Simulation summary

With PBEsol ΔSCF on r²SCAN+rVV10 geometries, we obtain for a Ta atom (bonded to 5 Cl, and to 3 Co of the surface) of intact adsorbed TaCl5 on bare Co(0001) (coverage 1.19 per nm²) (remark: not checked against measurements; about the mean of a spin-split line; less sure for a transition metal in a compound) an E<sub>B</sub>(Ta 4f7/2) + Φ(adsorbate-free surface) − E<sub>B</sub>(Ta 4f7/2 of Ta bonded to 5 Cl in gas-phase TaCl<sub>5</sub>) of -4.24 eV. With HSE06 on r²SCAN geometries, we obtain for an In atom (bonded to 5 O; 3.10 Å from the defect) at interstitial H (charge +1; as a hydroxyl; nearest metals Ga at 2.5 Å, In at 2.7 Å, In at 2.7 Å, Ga at 2.8 Å and In at 3.1 Å) in amorphous indium-gallium oxide (1:1 In:Ga) (remark: such values missed their lab check, which had only other elements; a learned potential made the glass; the sign means little, as η is near 1) a QCC C_Q for In-115 of 279 MHz. With GGA-PBEsol, we obtain for rocksalt-structured ZnO with 25% of its cation sites taken by Li and 25% by Ga (fully relaxed Zn<sub>24</sub>Li<sub>12</sub>Ga<sub>12</sub>O<sub>48</sub> supercell, one special quasi-random structure) (remark: the same calculation in r2SCAN+rVV10 missed its lab check) an energy relative to the wurtzite phase of 46.7 meV per formula unit. Calculations on zinc blende GaN co-doped with 4.17% Be and 4.17% Hf on the cation sites (fully relaxed Ga<sub>44</sub>Be<sub>2</sub>Hf<sub>2</sub>N<sub>48</sub> supercell, one special quasi-random structure) with HSE06 on r²SCAN+rVV10 geometries (remark: not checked against measurements) yield an energy relative to the wurtzite phase of 30.5 meV per formula unit.